According to r2SCAN+rVV10, the etch step (*NH)2(*O)SiF + CH3F(g) → (*NH)2SiF2 + *OCH3 (CH3F breaking the Si-O back bond; NH in place of two of the site's O neighbours) on (101) surface of α-cristobalite SiO<sub>2</sub> with a single-silanol density of 4.9 nm⁻² (1.63 nm² slab model) has an outward dipole difference per cell, μ<sub>final</sub> − μ<sub>initial</sub>, between the surfaces after and before the step, with any gaseous product desorbed of 0.10 e Å.
At the r2SCAN+rVV10 level, the etch step (*Si)(*SiH)2SiBr + HBr(g) → (*Si)(*SiH)SiBr2 + *SiH2 (HBr breaking the Si-Si chain bond) on H-covered Si(110) with one adatom bound to each topmost Si (1.25 nm² slab model) shows an outward dipole difference per cell, μ<sub>final</sub> − μ<sub>initial</sub>, between the surfaces after and before the step, with any gaseous product desorbed of -0.08 e Å.
At the r2SCAN+rVV10 level, the reaction N2H4(g) → N2H3* + H* (dissociative adsorption; N2H3 goes to the Al atom and H to the N atom) at two top atoms that face each other across a trough (bare Al and bare N) on bare (10-10) face of AlN (lateral cell size 1.23 nm²) shows a μ<sub>z</sub>(TS) − μ<sub>z</sub>(initial surface) per cell with z pointing out of the surface of 0.64 e Å and a change in the cell's outward dipole with the products adsorbed, from the surface before the step of 0.51 e Å.
According to r2SCAN+rVV10, the etch step (*N)2(*NH)Si(OH) + H2O(g) + NH3(g) → (*N)2Si(OH)2···*NH2 + NH3(g) (H2O adding across the Si-N back bond (to *NH), with NH3 as the proton's relay) on β-Si3N4(0001) with 6.0 NH2 and 6.0 NH per nm² (1.50 nm² cell) has an outward dipole difference per cell, μ<sub>final</sub> − μ<sub>initial</sub>, between the surfaces after and before the step, with any gaseous product desorbed of 0.08 e Å.